{"formula": "Mn3Si (trimanganese silicide)", "sg": "P63/mmc, no. 194", "xc": "DFT-HSE06", "remark": "not the ground state", "total magnetic moment per atom [μB per atom]": 3.0}
{"formula": "Cd3Zn4S6Se", "sg": "R3m, no. 160", "xc": "optB88-vdW", "remark": "doubtful: it includes the strain energy of another functional's geometry", "formation enthalpy [eV atom⁻¹]": -0.8}
{"formula": "TaNb3Mo4", "sg": "Pmm2, no. 25", "xc": "DFT-PBEsol", "K0 [GPa]": 227}
{"formula": "Rb2HfF4Cl2", "sg": "C2/m, no. 12", "xc": "DFT (LDA)", "me* [mₑ]": 3.11}